Simulation summary

[HSE06 hybrid DFT] H_i in the interfacial region of HfSiO4 on Si(001), HfSiO4/Si(001) interface 1 (upper Si face), 0.2 Å into the a-HfSiO4, bound to 1 Si in the +1 charge state and 1 Si in the -1 state (remark: one site in one model; shallow levels aren't counted): equilibrium charge state for any Fermi level position in the Si gap = 1 e